Within PBEsol, ZrSc$_2$Ir$_6$Co$_3$ (space group C2/m, #12) is found to have a volume of 14.1 Å³/atom.